Simulation summary

When ordered TiSi0.5Ge0.5 in Pmmm (at 5 GPa) is calculated with optB88-vdW, the DOS near E_F (about ±0.2 eV) is 0.583 states/eV per atom.
We ran DFT-LDA on ordered Cd0.8Hg0.2Te in Imm2 (+1.5% uniaxial strain along [100]) and found that its average volume per atom is 33.4 A^3/atom.